DFT results

- low-density non-crystalline InGaZnO4 (mass density 5.24 g/cm³), Zn atom (bonded to 4 O; to 5 O without the defect; 2.38 Å from the defect) at an O vacancy (charge +2; the missing O was bonded to 1 In, 1 Ga and 2 Zn; nearest metals In at 2.3 Å, Zn at 2.4 Å, Zn at 2.5 Å, Ga at 2.8 Å and Zn at 3.4 Å): DFT (r2SCAN) (remark: not checked against measurements; a learned potential made the glass; without the cell's charged background, about 0.2 eV higher per unit of positive charge; with the core hole its sign may differ) initial-state Zn 1s binding-energy shift (relative to its element's mean in the defect-free film) 0.95 eV, initial-state Zn 1s binding-energy shift (relative to the same atom without the defect) 0.57 eV